Calculated properties

formula, functional, remark, absolute CBM position (vacuum level at 0) [eV]
"AlN(0001), with three F for every four top Al atoms", r²SCAN+rVV10, "the slab has an unscreened polarization field; this level lies at the slab's back; a thin slab's edges, which may be those of its other face", -4.87
"bare α-quartz SiO2(0001), closed by siloxane bridges", r²SCAN+rVV10, "a thin slab's edges, which may be those of its other face", -2.25